Simulation summary

RPA, on RPBE's structures gives the (001) surface of AlN2Ti in P4/mmm a CO adsorption energy (RPA) of -0.71 eV. r²SCAN+rVV10 gives the (001) surface of In31RuTe16Se32 in Cm (remark: may be polar) a γ_surf of 0.49 J/m². HSE06 with spin-orbit coupling where it matters, averaged at 300 K, over all directions gives Cu2HgS4Si in Pmn21 a direction-averaged hole mass from HSE06 of 1.07 m0. DFT-r2SCAN predicts that the (111) surface of monoclinic perovskite bismuth scandium oxide has a γ_surf of 0.76 J/m². DFT-r2SCAN predicts that the (120) surface of Mo12Si23V in P1 has a γ_surf of 2.00 J/m². r²SCAN, against HSE06's band edges predicts that an interstitial Al atom (Al_{i}) in orthorhombic tin(II) tungstate has an ionisation energy of the defect's deepest level with respect to the closer band edge of 0.72 eV. DFT-r2SCAN gives the (120) surface of AsLi2NaO4 in Pmn21 a γ_surf of 0.52 J/m². DFT-r2SCAN gives the (310) surface of YCu9Sn2 in P4/mbm a γ_surf of 1.39 J/m². r²SCAN+rVV10 predicts that Cd3Pd(H2PO3)8·4H2O in P1 has a D_calc of 3.02 g/cm³, a ΔE vs. competing phases of 71 meV/atom and a cohesive energy E_c of 4.11 eV per atom. DFT-r2SCAN gives the (110) surface of HfAu2 in Immm a workfunction of 4.50 eV. DFT-r2SCAN gives CaO6Ti2Zn in R3 a compression modulus of 162 GPa. RPBE predicts that the (01-12) surface of Ga2Hf5N3 in R-3m has an E_ads(H) from RPBE of -0.561 eV.